Computed values

## Na<sub>3</sub>ScBr<sub>6</sub> in P-31c, no. 163
HSE06 hybrid DFT results
computed direct band gap: 4.907 eV

## Fe<sub>8</sub>CoPt<sub>5</sub>Ni<sub>2</sub> in P-1, no. 2, well-separated dopants
r2SCAN meta-GGA results
average DOS within approximately ±0.4 eV of the Fermi level: 0.658 states/eV per atom
degree of spin polarisation around E<sub>F</sub>: -59.81 %
cell spin magnetic moment: 58.95 Bohr magnetons
highest spin magnetic moment among all atomic sites: 3.261 Bohr magnetons